[r2SCAN] AgPt₂RhBa₆ in R3, #146: bulk modulus = 23 GPa
[r2SCAN] Co2GeSi in P21: bulk modulus = 209 GPa
[r2SCAN] AgLa₃O₆ in P2/m, #10: bulk modulus = 120 GPa
[r2SCAN] Pt₂IrMg₃La₃ in P6̄2m, #189: bulk modulus = 77 GPa
[r2SCAN] Ti3Ag2In3 in Immm: bulk modulus = 100 GPa
[r2SCAN] YNi3Zn9 in C2/m: bulk modulus = 117 GPa
[r2SCAN] Ta₁₁Co₂Se₈ in Pnnm, #58: bulk modulus = 86 GPa
[r2SCAN+rVV10] Sr₃Sb₄S₉ in Pna2₁, #33: bulk modulus = 37 GPa
[r2SCAN+rVV10] Ca4Rh2CuZn in P-6m2: bulk modulus = 32 GPa
[r2SCAN] Sc2SnP in R-3m: bulk modulus = 80 GPa
[r2SCAN] YMg2 in Fd-3m: bulk modulus = 44 GPa
[r2SCAN] TiZnGa2 in P4/mmm: bulk modulus = 117 GPa
[r2SCAN] CuNiSr in P6̄m2, #187: bulk modulus = 61 GPa
[r2SCAN] LaCaSi in Pnma, #62: bulk modulus = 49 GPa
[r2SCAN] Cs2Mo3O9(TeO3) in P63: bulk modulus = 48 GPa
[r2SCAN] La2WCrC3 in Cm: bulk modulus = 116 GPa
[r2SCAN] AgBi2RuO8 in Cmmm: bulk modulus = 147 GPa
[r2SCAN] CuIrY in Imma, #74: bulk modulus = 153 GPa
[r2SCAN] Ga₅IrTi in P4/mmm, #123: bulk modulus = 123 GPa
[r2SCAN] Pt₃BaSi in P4mm, #99: bulk modulus = 127 GPa
[r2SCAN] Sc3Co2Si4 in C2/m: bulk modulus = 133 GPa
[r2SCAN+rVV10] Ca2SnBi2 in P63/mmc: bulk modulus = 38 GPa
[r2SCAN] BeHgS₂ in Cm, #8: bulk modulus = 74 GPa
[r2SCAN] IrNiTi₄ in P4/mmm, #123: bulk modulus = 171 GPa
[r2SCAN] SnPt₂CaSi in P4/nmm, #129: bulk modulus = 119 GPa
[r2SCAN] Sc3RhIr2Sn3 in P-62m: bulk modulus = 137 GPa
[r2SCAN] HgZnS2 in P-4m2: bulk modulus = 68 GPa
[r2SCAN] ScPd3Au2 in Cmmm: bulk modulus = 159 GPa
[r2SCAN] In₅CoHo in P4/mmm, #123: bulk modulus = 78 GPa
[r2SCAN] La6AuSn2 in P-62m: bulk modulus = 47 GPa
[r2SCAN] Sn₂CrLa₆S₁₄ in P1, #1: bulk modulus = 58 GPa
[r2SCAN] Al₃Pd₂Sr in P6/mmm, #191: bulk modulus = 98 GPa